[WC] Ta₂Si (space group No. 140), under 8 GPa pressure: N(E) within ~0.2 eV of EF = 0.539 states/eV per atom
[DFT (PBE)] antifluorite Li2S (space group Fm-3m): mh* (harmonic average over directions) = 0.719 m_e